Calculated properties

[DFT (r2SCAN)] Zn₂(N₃)N in Pna2₁: atomic volume = 13 Å³ per atom
[r2SCAN+U+rVV10] K4W3Mo3O20 in P21/m: formation enthalpy = -2.1 eV atom⁻¹
[DFT (r2SCAN)] Mn₆AlSi in P4/mmm: D_calc = 6.30 g cm⁻³, energy above the lowest-energy combination of other phases = 1 meV/atom, crystal binding energy relative to isolated atoms = 3.69 eV atom⁻¹, N(EF) = 0.55 per eV per atom
[RPBE against the same structure relaxed again] rock-salt hafnium mononitride in Fm-3m, compare: structure: E − E_ref (RPBE, ref: lower-energy structure in the trial report) = 24 meV/atom